Benchmark for Ti3Pd5 (P4/mmm)

### Lattice constant c
| source | value | notes |
|---|---|---|
| r2SCAN meta-GGA | 11.45 Å | calculated |
| DFT (PBEsol) | 11.33 Å | calculated |
| DFT (PBE) | 11.52 Å | calculated |
| experiment | 11.436 Å | tetragonal tP8 |

### Lattice constant a
| source | value | notes |
|---|---|---|
| DFT (PBE) | 3.301 Å | calculated |
| r2SCAN meta-GGA | 3.276 Å | calculated |
| DFT (PBEsol) | 3.257 Å | calculated |
| experiment | 3.263 Å | tetragonal tP8 |